- VTaNbC3 [P-3m1, No. 164], P-3m1 ordering, 33% unlike pairs: r2SCAN meta-GGA cell volume per atom 10.5 Å³/atom